First-principles data

cupric hexafluorosilicate (CuSiF6) (space group P-1), O_F defect (site 1 of 3), with 16.7% oxygen by hybrid DFT (HSE06) => lattice parameter a 4.870 Å, lattice parameter b 5.048 Å, c-axis length 5.057 Å, average of the 2 shortest interatomic distances from the doping site 1.821 Å, volume change per atom 0.699 %
SiC2N4 (space group Pn-3m), Pt_Si defect, 1 in every 8 substituted by DFT (PBEsol) (remark: doubtful: the cell isn't fully relaxed) => net spin magnetisation per cell 2.035 μ_B, largest single-site spin moment (m_max) 0.811 μ_B
Y4Zn3Sn (space group R-3m), (10-10) face, film 7.3 angstroms in thickness by HSEsol => work function φ 3.38 eV
BeZnS2 (space group Pmn2_1), (010) face, film 7.2 angstroms in thickness by DFT (LDA) => electron affinity (EA) 3.24 eV
CaCrO3, film with its surfaces parallel to the (001) planes, ≈8-Å-thick layer by DFT (PBEsol) (remark: not the ground state) => lattice parameter a 5.305 Å, lattice parameter b 7.405 Å, average nearest-neighbour interatomic distance 1.918 Å, vertical height h between the lowest and highest atoms 7.216 Å
gamma2-Cr5Al8 by DFT (r2SCAN) (remark: doubtful) => DOS near EF (about ±0.4 eV) 0.478 states/eV per atom, degree of spin polarisation around EF -4.54 %, largest single-site spin moment (m_max) 2.942 μ_B
thortveitite (scandium disilicate), H_O defect (site 3 of 3), 1 in every 21 substituted by DFT (PBEsol) (remark: doubtful: the moment doesn't fit the electron count, so bands are partly filled on this k-mesh) => net spin magnetisation per cell 0.860 μ_B, largest single-site spin moment (m_max) 0.194 μ_B
CsTaAsPO8 (space group Cm) by DFT (PBEsol) (remark: doubtful: the cell and its end members may not have kept one structure) => enthalpy of mixing ΔH_mix from the C2/m end members CsTaP2O8 and CsTaAs2O8 4.856 meV/atom
Ru6Al5P (space group C2/m), Ga_Al defect (site 2 of 3), 1 in every 10 substituted by DFT (r2SCAN) => ΔE_sub 0.89 eV
ordered PtSe1.8Te0.2 (space group P1), Bi_Pt defect (site 5 of 5), 1 in every 10 substituted by r2SCAN+rVV10 => DOS near EF (about ±0.4 eV) 0.208 states/eV per atom
VNi2Ga (space group P6_3/mmc) by hybrid DFT (HSE06) => DOS near EF (about ±0.4 eV) 0.470 states/eV per atom
MnHfAs2 (space group P-3m1), neutral Hf vacancy, 32-atom cell by DFT (r2SCAN) => average nearest-neighbor outward relaxation at the defect site -0.054 Å, largest displacement magnitude among host-lattice atoms 0.137 Å
TiNbWN3 (space group P3m1), neutral V_N defect (next to 3 Nb and 3 W), pure-element reservoirs, 24-atom supercell by LAK (remark: doubtful: it includes the strain energy of another functional's geometry) => formation energy 3.57 eV
beta-germanium(IV) nitride, Zn_Ge defect, 1 in every 18 substituted by SOGGA (remark: doubtful: the moment doesn't fit the electron count, so bands are partly filled on this k-mesh) => net spin magnetisation per cell 1.667 μ_B, largest single-site spin moment (m_max) 0.423 μ_B
Ca2SnO4 (space group Pbam), Re substituting for Sn, 1 in 4 by DFT (PBEsol) => ΔE_sub 1.87 eV
ordered AgTe0.5S1.5 (space group Cc), Mn_Ag defect (site 1 of 2), 1 in every 12 substituted by HISS (remark: doubtful) => calculated largest spacing between adjacent energy levels near the Fermi level 0.820 eV